Simulation summary

* LaZn<sub>2</sub>GeC (Cmcm, No. 63), +1.6% equibiaxial strain in (001): PET-MAD-S 1.6 (machine-learned potential) strain energy E<sub>s</sub> 3.863 meV atom⁻¹, mean biaxial stress (tension positive) 2.225 GPa
* red lead (Pbam, No. 55), -0.5% equibiaxial strain in (001): MACE-MPA-0+D3(BJ) (machine-learned potential) strain energy E<sub>s</sub> 0.235 meV atom⁻¹, mean biaxial stress (tension positive) -0.447 GPa
* MAX-phase Ti<sub>2</sub>GaN, +0.8% strain applied along the [1-100] axis: PET-MAD-S 1.6 (machine-learned potential) strain energy E<sub>s</sub> 0.585 meV atom⁻¹, uniaxial stress σ (positive in tension) 1.835 GPa
* molybdenum digermanide (P6<sub>2</sub>22, No. 180), +1.5% equibiaxial strain in (0001): DFT (PBEsol) strain energy E<sub>s</sub> 6.441 meV atom⁻¹, mean biaxial stress (tension positive) 4.502 GPa
* NbTiMoS<sub>6</sub> (P3m1, No. 156), +2% equibiaxial strain in (0001): rVV10 strain energy E<sub>s</sub> 10.38 meV atom⁻¹, mean biaxial stress (tension positive) 4.153 GPa
* Ni12In2AlGa (I4/mmm), -0.8% biaxial strain in the (001) plane: PET-OMat-S (machine-learned potential) strain energy E<sub>s</sub> 0.840 meV atom⁻¹, mean biaxial stress (tension positive) -1.408 GPa
* moganite (silica) (C2/c, No. 15), +0.8% equibiaxial strain in (010): MACE-MPA-0 (machine-learned potential) strain energy E<sub>s</sub> 0.566 meV atom⁻¹, mean biaxial stress (tension positive) 0.916 GPa
* CoB (I41/amd), +0.5% biaxial strain in the (001) plane: r2SCAN meta-GGA strain energy E<sub>s</sub> 0.594 meV atom⁻¹, mean biaxial stress (tension positive) 2.508 GPa
* In<sub>2</sub>Sn<sub>7</sub> (P-31m, No. 162), +1% (0001) biaxial strain, out-of-plane dimension fixed: DFT (PBEsol) (remark: doubtful) strain energy E<sub>s</sub> 2.327 meV atom⁻¹
* In<sub>3</sub>GaTeSe<sub>3</sub> (R3m, No. 160), -1.6% strain applied along the [11-20] axis: PET-OMat-S+D3(BJ) (machine-learned potential) strain energy E<sub>s</sub> 1.263 meV atom⁻¹, uniaxial stress σ (positive in tension) -0.871 GPa
* HfFe<sub>6</sub>Ge<sub>6</sub> (P6/mmm, No. 191), -2.4% equibiaxial strain in (10-10): PET-OMat-S (machine-learned potential) strain energy E<sub>s</sub> 11.96 meV atom⁻¹, mean biaxial stress (tension positive) -6.107 GPa
* In<sub>2</sub>Ga<sub>3</sub>As<sub>5</sub> (Imm2, No. 44), +3% (001) biaxial strain, out-of-plane dimension fixed: GFN1-xTB (tight binding) strain energy E<sub>s</sub> 16.66 meV atom⁻¹, mean biaxial stress (tension positive) 3.376 GPa
* In5N2As2Sb (R3m), +2% uniaxial strain along [0001], other dimensions held: r2SCAN meta-GGA strain energy E<sub>s</sub> 3.903 meV atom⁻¹, uniaxial stress σ (positive in tension) 2.712 GPa
* La<sub>2</sub>Fe<sub>2</sub>O<sub>3</sub>S<sub>2</sub> (I4/mmm, No. 139), [110] axis strained by +2.4%, remaining dimensions unchanged: PET-OMat-S (machine-learned potential) strain energy E<sub>s</sub> 5.511 meV atom⁻¹, uniaxial stress σ (positive in tension) 4.293 GPa
* SrCd<sub>2</sub>As<sub>2</sub> (P-3m1, No. 164), -0.8% strain applied along the [0001] axis: SevenNet-0 (machine-learned potential) strain energy E<sub>s</sub> 0.218 meV atom⁻¹, uniaxial stress σ (positive in tension) -0.327 GPa
* C<sub>4</sub>H<sub>6</sub>Cl<sub>10</sub>Ge<sub>4</sub> (P-1, No. 2), +1% strain applied along the [010] axis: r²SCAN+D3(BJ)-ATM strain energy E<sub>s</sub> 0.028 meV atom⁻¹, uniaxial stress σ (positive in tension) 0.035 GPa